Computed values

Task: estimate the TM result for a Co_Li center in lithium niobite (LiNbO2) (on 1 of 8 sublattice sites).
Answer: total magnetic moment per cell 1.999 μB and maximum site-projected spin moment 1.879 μB

Task: estimate the DFT (r2SCAN) result for a S_Se center in orthorhombic SrSeO3 (No. 62) (on 1 of 8 sublattice sites).
Answer: substitution energy E_sub -1.5 eV

Q: What does DFT (r2SCAN) give for a Ru_Os center in tetragonal CsRb2OsO4 (No. 119) (on 1 of 4 sublattice sites) (remark: doubtful: the cell's symmetry or starting geometry may have kept it from a lower structure)?
A: The substitution energy E_sub is 0.9 eV.

Q: What does BEEF-vdW give for a (100)-oriented surface of tetragonal ZrTiPd (No. 129) (7.9 Å thick film)?
A: The electron work function is 3.8 eV.

Q: What does PET-MAD-S 1.6 (machine-learned potential) give for Ba2Al (C2/m)?
A: The frequency of the lowest Γ-point optical mode (negative values denote imaginary frequencies) is 45.62 cm^-1.

Task: estimate the DFT (r2SCAN) result for a N_O center (6-fold site) in monoclinic Cs2CaCd2O4 (No. 12) (on 1 of 12 sublattice sites).
Answer: total magnetic moment per cell 1 μB and maximum site-projected spin moment 0.765 μB

Task: estimate the DFT (r2SCAN) result for tetragonal VFe2Zn3 (No. 123).
Answer: average volume per atom 13 Å^3/atom

Q: What does DFT (r2SCAN) give for trigonal SnGe8Si3 (No. 156)?
A: The calculated energy gap between occupied and unoccupied states is 0.000 eV.

Task: estimate the DFT (LDA) result for an ultrathin sheet of trigonal TiP2O6F2 (No. 164) (layer count 1).
Answer: E_vac − E_CBM 5.6 eV

Task: estimate the hybrid DFT (HSE06) result for trigonal ordered Ta1.75Nb0.25C (No. 156).
Answer: calculated energy gap between occupied and unoccupied states 0.000 eV

Task: estimate the DFT (r2SCAN) result for a Sn_Si center in trigonal Sc3MnAl3Si2 (No. 157) (on 1 of 6 sublattice sites) (remark: not the ground state; doubtful: the cells may differ in a second way, such as a distortion that only some of them made, so their differences needn't come from the stated change).
Answer: substitution energy E_sub 0.8 eV

Q: What does DFT (PBEsol) give for ZrTaNb2 (P4/mmm)?
A: The C33 is 191.7 GPa, the C44 is 29.10 GPa and the Poisson's ratio (Voigt–Reuss–Hill average) is 0.399.

Task: estimate the DFT (PBEsol) result for a (100)-oriented surface of tetragonal CoAl3 (No. 136) (12.4 Å thick film).
Answer: electron work function 4.3 eV

Q: What does DFT (r2SCAN) give for rhombohedral MgFeBi2O6 (No. 146)?
A: The length of lattice vector a is 5.547 angstrom and the c-axis lattice parameter is 13.76 angstrom.

Task: estimate the DFT (LDA) result for a (100)-oriented surface of tetragonal YZnRhGe2 (No. 119) (6.0 Å thick film) (remark: doubtful).
Answer: average DOS within approximately ±0.2 eV of the Fermi level 0.576 states/eV per atom

Task: estimate the DFT (r2SCAN) result for a Zn_Ag center in tetragonal Ni3AgCu2Sn2 (No. 115) (on 1 of 4 sublattice sites).
Answer: length of lattice vector a 3.863 angstrom, c-axis lattice parameter 7.431 angstrom, mean dopant–neighbour distance over the 12 closest atoms 2.704 angstrom and ΔV_atom/V_atom -0.705 %

Task: estimate the DFT (r2SCAN) result for a (010)-oriented surface of orthorhombic Sc2MnRh3 (No. 65) (6.6 Å thick film).
Answer: total magnetic moment per atom 0.7 μB/atom

Q: What does DFT (PBEsol) give for a Na_Sr center in rhombohedral Sr2Al3Sn (No. 166) (on 1 of 8 sublattice sites)?
A: The average DOS within approximately ±0.4 eV of the Fermi level is 0.427 states/eV per atom.

Q: What does BLYP give for In5Ga2As7 (P1) (remark: doubtful: the k-points may have missed a band edge, or a crossing of bands)?
A: The calculated energy gap between occupied and unoccupied states is 0.050 eV.

Task: estimate the PET-MAD-S 1.6 (machine-learned potential) result for a Ca_Mg center (14-fold site) in tetragonal Mg3Ag4Al (No. 139) (on 1 of 15 sublattice sites).
Answer: substitution energy E_sub 0.4 eV

Task: estimate the rVV10 result for a (110)-oriented surface of tetragonal CaC4O4 (No. 141) (4.9 Å thick film).
Answer: E_vac − E_CBM 3.2 eV

Task: estimate the PBEsol+DMFT result for orthorhombic TiVO4 (No. 44).
Answer: largest long-lived d-shell local moment in the paramagnetic state 0.898 μB and maximum equal-time d-shell moment 1.550 μB

Q: What does SG4 give for a (110)-oriented surface of tetragonal CaLaZn (No. 107) (7.6 Å thick film) (remark: doubtful: it includes the strain energy of another functional's geometry)?
A: The surface energy per unit area is 0.8 J/m^2.

Task: estimate the TM result for a F_S center (6-fold site) in hexagonal Nb3S4 (No. 176) (on 1 of 16 sublattice sites) (remark: doubtful: it includes the strain energy of another functional's geometry).
Answer: substitution energy E_sub -0.4 eV